amorphous InGaZnO4, O atom (bonded to 1 In, 2 Ga and 1 Zn; 2.68 Å from the defect) at an O vacancy holding one H (charge +1; as H on metal; the missing O was bonded to 1 In, 1 Ga and 1 Zn; nearest metals Zn at 2.0 Å, Ga at 2.0 Å, In at 2.5 Å, Ga at 2.7 Å and Ga at 3.1 Å) | HSE06 on r²SCAN geometries (remark: such values missed their lab check; a learned potential made the glass) | C_Q (e²qQ/h) of ¹⁷O -1.65 MHz